Within Stillinger-Weber (force field), Cd4Zn2Se2Te3S (space group P1) (+2% biaxial strain in the (100) plane, other dimensions held) is found to have a lowest q = 0 optical phonon frequency ν_opt (minus sign if imaginary) of 64.90 cm⁻¹.
InCl2Br (space group C2/m) was studied in PET-OMat-S+D3(BJ) (machine-learned potential), where its V/N equals 28.4 Å³/atom.
Within r2SCAN meta-GGA, gamma-TiAl (space group P4/mmm) (-1% uniaxial strain along [001]) is found to have a lowest q = 0 optical phonon frequency ν_opt (minus sign if imaginary) of 283.6 cm⁻¹.
Within PET-OMAD-S (machine-learned potential), HgCd2SeTe2 (space group Imm2) is found to have a lowest q = 0 optical phonon frequency ν_opt (minus sign if imaginary) of 24.76 cm⁻¹, an average κ_L at room temperature of 1.187 W m⁻¹ K⁻¹ and a κ_l,avg (300 K, no isotope scattering) of 1.192 W m⁻¹ K⁻¹.
ThCdBr6 (space group C2/m) was studied in rVV10, where its lowest q = 0 optical phonon frequency ν_opt (minus sign if imaginary) equals 35.84 cm⁻¹.
TaVMoRu (space group P4mm) was studied in MACE-MPA-0 (machine-learned potential), where its ΔE_f equals -0.28 eV/atom.
Within MACE-MPA-0 (machine-learned potential), Ti3Ta2C2N3 (space group P-6m2) is found to have a ΔE_f of -0.91 eV/atom.
Zn2HgCd3Te6 (space group Cm) (+1% isotropic strain within the (100) plane) was studied in r2SCAN meta-GGA (remark: without LO-TO splitting), where its highest phonon wavenumber at q = 0 (without LO–TO splitting) equals 173 cm⁻¹.
WGeSi (space group I4mm) was studied in HISS, where its calculated band gap equals 0.00 eV.
Within PBEsol+DMFT, V2HfS4Se2 (space group P-3m1) is found to have a largest long-lived d-shell local moment in the paramagnetic state of 0.871 Bohr magnetons, a largest instantaneous d-shell magnetic moment of 1.953 Bohr magnetons and a quasi-particle mass in units of the bare band mass of 1.823.
Within HSE12, GaCdAsS (space group R3m) (-1% isotropic strain within the (0001) plane) is found to have a calculated band gap of 1.75 eV.
Within SCAN, MgCa2Se3 (space group P-3m1) is found to have a hole conductivity effective mass (directional harmonic mean) of 0.452 m₀.
Zr2NbAu (space group P4/mmm) was studied in LDA+SOC, where its mean density of states in a window of roughly ±0.2 eV centred on E_F equals 1.038 states/eV per atom and its average Fermi velocity equals 3.500 10⁵ m/s.
PbTiSr2O6 (space group Fm-3m) was studied in MACE-MPA-0 (machine-learned potential), where its ΔE_f equals -2.52 eV/atom.
PdTi2B2 (space group Cmmm) was studied in LDA (VWN), where its mean density of states in a window of roughly ±0.2 eV centred on E_F equals 0.562 states/eV per atom.
ordered ZrS1.5Se0.5 (space group P3m1) was studied in SevenNet-0 (machine-learned potential) (remark: doubtful: it includes the strain energy of another functional's geometry), where its ΔE_f equals -1.34 eV/atom.